Calculated properties

* a-In–Ga–Zn–O with cation ratio In:Ga:Zn = 1:3:2, O atom (bonded to 1 In, 1 Ga and 1 Zn; 3.00 Å from the defect) at an O vacancy holding one H (charge +1; as H on metal; the missing O was bonded to 2 Ga and 1 Zn; nearest metals Ga at 2.0 Å, Ga at 2.0 Å, Zn at 2.9 Å, Ga at 3.2 Å and Ga at 3.3 Å): r2SCAN meta-GGA (remark: not checked against measurements; a learned potential made the glass; without the cell's charged background, about 0.2 eV higher per unit of positive charge; with the core hole its sign may differ) initial-state O 1s binding energy relative to the average for oxygen in the defect-free film -0.32 eV, O 1s binding energy shift in the initial-state approximation, relative to the same atom without the defect -0.26 eV
* amorphous In2O3, O atom (bonded to 4 In at 2.18 to 2.33 Å) (the higher in coupling of 2 such), defect-free, quenched sample 1: r2SCAN meta-GGA (remark: such values missed their lab check; a learned potential made the glass) ¹⁷O quadrupolar coupling constant C_Q -1.21 MHz, electric field gradient asymmetry parameter 0.60
* the transition state of the gas-phase reaction HfI4 + Si(NH2)4 → Hf(NHSi(NH2)3)I3 + HI, singlet path; second reactant: a molecular model of an amino group; surface modeled: silicon nitride: ωB97X-D3(BJ) (remark: another of the model's groups binds in the highest saddle, which may lie too low) absolute value of the imaginary frequency 394 1/cm, r(Hf–N) for the extra bond linking the two reactants 2.34 Å, Mayer bond index of the additional Hf–N bond joining the two reactants 0.52, Hirshfeld charge of the first reactant fragment -0.10 e
* CH3O* → CH3* + O* on Ni/Si-terminated NiSi(111): harmonic transition-state theory on rev-vdW-DF2 (remark: this method missed its lab check on barriers) log10 k_fwd (s⁻¹) at 200 °C -2.1, log10 k_fwd (s⁻¹) at 300 °C 0.7, log10 k_fwd (s⁻¹) at 400 °C 2.6, log10 of the reverse reaction rate per site in s⁻¹ at unit coverages and 300 °C -11.5
* V_O–H complex near the a-HfO2/a-InGaZnO4 interface, d_int = 1.1 Å (in a-HfO2, from interface #1): r2SCAN meta-GGA (remark: one site in one model; the passivant doesn't stay bonded at the defect; this method missed its lab check) d(O-H), q = +3 1.003 Å, harmonic O–H stretching wavenumber in charge state +3 2990 1/cm, fundamental O-H stretch frequency (anharmonic), charge state +3 2573 1/cm, harmonic O-D stretch wavenumber at charge state +3 2177 1/cm, anharmonic fundamental O–²H stretch wavenumber, charge state +3 1963 1/cm
* amorphous SiO2 surface with an OH density of 4.1 nm⁻², MoO2Cl2 adsorbed on a full inhibitor layer of trimethoxy(phenyl)silane (bound by SiPh(OMe)3 + H* → SiC8H11O2* + CH4O; 2.1 per nm²), 1.45 nm² surface unit cell, gas-phase pressure of 10 Pa: transition-state theory on ωB97M-V//r2SCAN+rVV10 (remark: not checked against measurements; one patch of a glass that a learned potential made; the slab has a lower form; with estimated vibrations) log10 θ_eq of the intact molecule at 400 °C, neglecting reactions -7.9
* MoO2Cl2 on clean amorphous InGaZnO4, not dissociated, surface concentration 0.86E14 cm-2: r2SCAN+rVV10 (remark: partly dissociated, with a bond stretched by over 18%; one small patch, and a learned potential made the glass; at best metastable, as a reacted form is lower in r2SCAN+rVV10) closest bonding distance of adsorbate Cl to surface In 2.54 Å, closest bonding distance of adsorbate Mo to surface O 1.93 Å, closest bonding distance of adsorbate Cl to surface Zn 2.34 Å, closest bonding distance of adsorbate O to surface Ga 2.21 Å, maximum adsorption-induced Mo–Cl bond length change 0.409 Å, maximum adsorption-induced Mo–O bond length change 0.051 Å
* hexagonal ruthenium (Ru) in P6_3/mmc, vacancy-assisted Ag migration, substitutional on the Ru site, paired with V_Ru: optB86b-vdW on r2SCAN geometries (remark: the same calculation in r2SCAN missed its lab check on differences between solutes) Q with thermal equilibrium vacancies 4.80 eV, E_a for diffusion at constant c_v 1.87 eV
* otherwise H-covered Si(001)-2×1 with unrebonded SB steps, reaction NH3(g) → NH2* + H* (dissociative adsorption) at two neighbouring atoms of a step's edge (bare Si and bare Si), 4.73 nm² cell: HSE06-D3(BJ)//r2SCAN+rVV10 (remark: r2SCAN+rVV10 missed its lab check on barriers; a spin crossing wasn't calculated) E_a from the adsorbed state 0.56 eV, ΔE_TS with reactants at infinite separation as reference -0.98 eV, reverse activation energy 1.47 eV
* hexagonal LiC6 in P6/mmm, DFT-r2SCAN optimised crystal structure: HSE06 hybrid DFT average Fermi velocity 9.96 ×10⁵ m/s
* Σ43 (335)[1-10] symmetric tilt grain boundary in CsCl-type RhAl: PBEsol + Landauer transport (remark: the same calculation in r2SCAN missed its lab check on pure metals' clean boundaries) AR 2.60 fΩ m², average probability of electron reflection 52.9 %, Landauer conductance per unit cross-sectional area 0.2035 ×10¹⁵ S/m²
* gaseous Me2S2, name: dimethyl disulfide: B2GP-PLYP-D3(BJ)//ωB97X-D3(BJ) VIE 8.84 eV, IE_ad 7.92 eV, AEA 0.12 eV
* amorphous Al2O3 with 7.2 OH per nm², surface Al atom (bonded to 5 O, and to O of the adsorbate; 1.8 Å below the adsorbate-free surface's top heavy atom) beside intact adsorbed Hf(OMe)4, coverage 0.90 per nm²: r2SCAN+rVV10 (remark: one small patch, and a learned potential made the glass; the surface is metastable, as it has a lower form; partly dissociated, with a bond stretched by over 18%; a bond of the surface opens) shortest Al–O bond 1.84 Å, maximum bond distance r_max(Al–O) 2.26 Å, distance from surface Al to the bonded O atom of the adsorbate 1.85 Å
* gas-phase dissociation Ga(CH2tBu)Cl2⁻ → Ga(CH2tBu)Cl⁻ + Cl: ωB97M-V//ωB97X-D3(BJ) (remark: not checked against measurements) energy of dissociation at 0 K 3.60 eV
* MgCu2-type CaAl2, DFT-r2SCAN optimised crystal structure: LAK + Boltzmann transport with a constant mean free path (remark: the same calculation in r2SCAN missed its lab check) low-field ordinary Hall constant at 295 K (positive if hole-like) 3.15 ×10⁻¹⁰ m³/C
* antiparallel bilayer of CdI2-type PbCl2 on InSe in AbbA CbA stacking, stacking listed bottom to top, anions in uppercase, layers strained to a common in-plane lattice constant: HSE06 on r2SCAN+rVV10 geometries (remark: not checked against measurements) calculated band gap 2.07 eV